Within r²SCAN ΔSCF on r²SCAN+rVV10 geometries, a surface Ta atom (bonded to 5 N, and to Cl of the adsorbate; 0.6 Å below the adsorbate-free surface's top heavy atom) beside reacted ClF3 (split into Cl (on Ta) and 3 × F (on Ta)) on bare cubic TaN(100), distorted (coverage 0.65 per nm²) (remark: its lab check passed, but had no case like this; the thin slab distorts; the surface is metastable, as it has a lower form; the slab is probably too thin, so it may be 0.4 eV off; other products may be lower) is found to have a XPS chemical shift of Ta 4f7/2 from the substrate component of 0.17 eV, an initial-state contribution to the substrate-referenced tantalum 4f7/2 binding-energy shift of 0.13 eV and a Ta 4f7/2 core-level shift from the substrate line (final-state part only) of 0.04 eV.